Crystal	Space group	System	Method	E_surf [J/m2]
TiPdGe(10-10) surface	#189	7.6 Å thick film	PET-OMAD-S (machine-learned potential)	1.7